DFT results

[DFT (LDA)] trigonal Ba3Mg2Cu2Bi4 (P-3m1) (remark: doubtful: it includes the strain energy of another functional's geometry): enthalpy of formation = -0.6 eV/atom
[mBEEF] Hg2ZnTe3 (Imm2): enthalpy of formation = -0.3 eV/atom
[DFT (LDA)] rhombohedral Pb4CdTe5 (R-3m): enthalpy of formation = -0.3 eV/atom
[DFT (r2SCAN)] TaWGe2Si2 (Cmmm): enthalpy of formation = -0.2 eV/atom
[DFT (PBEsol)] ScGaAl2N4 (P2/m): enthalpy of formation = -1.2 eV/atom
[DFT (PBEsol)] Ba2SbAsO7 (Imma): enthalpy of formation = -2.0 eV/atom
[vdW-DF-cx] tetragonal CuTaAl6 (P4/mmm) (remark: doubtful: it includes the strain energy of another functional's geometry): enthalpy of formation = -0.1 eV/atom
[DFT (PBEsol)] Tl5Br3I2 (C2/m): enthalpy of formation = -0.8 eV/atom
[DFT (LDA)] Rb2CsKAg4Se4 (C2/m): enthalpy of formation = -0.7 eV/atom
[r²SCAN+SOC] trigonal Lu3C2 (P-3m1): enthalpy of formation = -0.6 eV/atom
[DFT (PBEsol)] rhombohedral NaMg2Cd2P3 (R-3m): enthalpy of formation = -0.4 eV/atom
[hybrid DFT (HSE06)] tetragonal MnFe2Co3 (P4/mmm): enthalpy of formation = -0.3 eV/atom